DFT-HSE06 run on monoclinic ZrO2, migration of the Li interstitial, 1+ charge state (remark: this method missed its lab check) finished: ΔE_m for migration in the (1 0 0) plane = 1.08 eV
DFT-r2SCAN run on rutile GeO2 (space group P42/mnm, no. 136), migration of the La_{Ge}–V_{Ge} pair, 5- charge state finished: migration energy barrier along the [0 0 1] direction = 2.68 eV, energy at the top of the highest solute-atom jump = 1.10 eV, two-dimensional migration barrier ΔE_m in the (1 -1 0) plane (upper limit) = 2.88 eV, upper bound to the energy barrier for migration in three dimensions = 3.14 eV
CCSD(T) embedded in RPA+ run on InP, Si migration by the interstitial mechanism, zinc-blende, charge +2 (remark: The region's orbitals weren't clearly set apart from the rest in both structures, so the two regions may not be alike) finished: migration barrier in all three dimensions = 1.22 eV
RPA+ on HSE06's orbitals run on As1 Ga1, migration of the Cl interstitial, 1- charge state (remark: not checked against measurements) finished: migration barrier in all three dimensions = 0.84 eV
DFT-HSE06 run on zircon-type HfSiO4 (space group I41/amd, no. 141), migration of the Ga interstitial, 1+ charge state finished: migration energy barrier along the [0 0 1] direction = 0.13 eV
DFT-r2SCAN run on rutile SnO2 (space group P42/mnm, no. 136), migration of the Al_{Sn}–V_{Sn} pair, 5- charge state (remark: The guest and the vacancy have formal charges of one sign, so they may repel, and be kept together only by the definition) finished: energy barrier for three-dimensional migration = 2.06 eV, energy at the top of the highest solute-atom jump = 2.06 eV
DFT-HSE06 run on Si, migration of the Ge interstitial, neutral charge state finished: energy barrier for three-dimensional migration = 0.56 eV
RPA+ on HSE06's orbitals run on Al1 As1, migration of the Ge interstitial, 2+ charge state finished: migration barrier in all three dimensions = 1.58 eV
RPA+ on r²SCAN's orbitals run on Sc2O3, Li migration by the interstitial mechanism, bixbyite, charge +1 (remark: this method missed its lab check) finished: migration barrier in all three dimensions = 0.54 eV
RPA+ on r²SCAN's orbitals run on β-Si3N4, migration of the C_{N}–V_{N} pair, neutral charge state (remark: In r2SCAN a form with the empty site further from the guest, or the host further rearranged, lies up to 0.4 eV below the lowest compact form; The program warned of excitonic_instability at the lowest form or on the highest hop, so an electronic state may not be the lowest; At the highest saddle the closed shell isn't the lowest electronic state; this method missed its lab check) finished: diffusion barrier (at least along [0 0 1]) = 5.12 eV
DFT-r2SCAN run on hexagonal La2O3, migration of the F interstitial, 1- charge state (remark: this method missed its lab check) finished: ΔE_m for migration in the (0 0 1) plane = 1.23 eV
RPA+ on r²SCAN's orbitals run on Ga2O3, V migration by the interstitial mechanism, β-phase, charge +3, unpaired electrons: 2 (remark: In r2SCAN a form with the displaced host atom further from the guest, or the host further rearranged, lies up to 0.2 eV below the lowest compact form; this method missed its lab check) finished: diffusion barrier along [0 0 1] = 0.74 eV